Calculations on SrSnO2 (P4mm, tetragonal) with LDA yield a CBM effective mass of 0.82 m_0.